We ran r²SCAN+D3(BJ) on AgHSe in Aem2 (+2% biaxial strain in the (100) plane) and found that its d_max from H to its first coordination shell is 1.471 angstrom and its lattice strain Δd/d0 of the (100) planes is -1.934 %.